{"compound": "low-density amorphous InGaZnO4 (5.53 g/cm³)", "system": "O atom (bonded to 2 In and 1 Ga; to 3 In and 1 Ga without the defect; 3.33 Å from the defect) at an O vacancy holding one H (charge -1; as H on metal; the missing O was bonded to 3 In and 1 Ga; nearest metals Ga at 1.9 Å, In at 2.6 Å, In at 2.7 Å, In at 3.1 Å and Ga at 3.2 Å)", "method": "r2SCAN meta-GGA", "remark": "such values missed their lab check; a learned potential made the glass; metals trap two of the electrons, and in HSE06 such forms are almost never as stable as charge +1; includes a lasting rearrangement of the glass", "¹⁷O quadrupole coupling C_Q (eQV_zz/h) [MHz]": 5.25, "quadrupolar asymmetry parameter η_Q": 0.52}
{"compound": "amorphous SiO2 with 4.1 OH/nm²", "system": "benzenethiol adsorbed, 1.45 nm² supercell, gas pressure 10 Pa", "method": "transition-state theory on optB88-vdW//r²SCAN+rVV10", "remark": "not checked against measurements; one patch of a glass that a learned potential made; the slab has a lower form", "log10 of the equilibrium fractional coverage by the intact molecule at 250 °C, ignoring reactions": -3.0}